DFT results

- Sr3ZnRu2O9 in P-3m1: DFT-r2SCAN largest magnetic moment from the spin density integrated over an atomic sphere 1.41 μ_B
- Ag3PtRh3O8 in C2/m: DFT-r2SCAN energy separation between the two highest valence bands 0.09 eV
- HfCoSi in Pnma: DFT-r2SCAN Co–Si nearest-neighbor distance 2.32 Å, Hf–Si nearest-neighbor distance 2.73 Å
- Y3CoSn3 in C2/m: DFT-r2SCAN largest magnetic moment from the spin density integrated over an atomic sphere 1.58 μ_B
- LiPbInO4 in Imma: DFT-r2SCAN electron density-of-states effective mass 0.34 mₑ, effective density of states at the conduction band edge at 300 K 5e+18 per cm³, splitting between the lowest and second-lowest conduction bands 1.81 eV, valence-band hole effective mass 2.4 mₑ, valence band DOS mass 5.2 mₑ, Nv at 300 K 3e+20 per cm³
- VO(AsO4) (vanadyl arsenate) in Cc: DFT-r2SCAN occupation n_2p per O atom 4.8, occupied O 2p band center relative to the valence band maximum -2.36 eV
- NiAlS2 in I212121: DFT-r2SCAN saturation magnetisation μ_0M_s 0.16 T
- MnIrO4 in I4_1md: r2SCAN+U mean atomic volume 10.1 Å3/atom
- Fe5Rh2Pt5 in C2/m: DFT-r2SCAN Rh-site μ_spin magnitude (incl. SOC) 0.53 μ_B, Pt-site μ_spin magnitude (incl. SOC) 0.36 μ_B, spin contribution to the total magnetic moment with SOC 18.52 μB per formula unit
- AmTe2O5Br in I4/mmm: r2SCAN+rVV10 Br-site Vzz -6.74 ×10²¹ V/m², EFG asymmetry parameter η at the Br site 0.24, Br quadrupolar coupling constant CQ (absolute value) 50.3 MHz, highest nuclear quadrupole resonance frequency of bromine 25.4 MHz
- Sr2NiF6 in P4_2/mnm: r2SCAN+U E_form -3.49 eV atom⁻¹
- AgBiF4 in I4_1/amd: r2SCAN shifted to the HSE06 gap ordinary refractive index at 589 nm 1.78, refractive index nc at 589 nm 1.79